crystal, symmetry, functional, energy of formation [eV/atom]
trigonal Ba3Pd2ThO9, "P-3m1, No. 164", DFT (r2SCAN), -2.27
rhombohedral CsMoCl6, "R3m, No. 160", r2SCAN+U+rVV10, -1.29
rhombohedral AmO2F2, "R-3m, No. 166", r2SCAN+rVV10, -2.75
triclinic LiAgH2F8, "P-1, No. 2", r2SCAN+rVV10, -1.51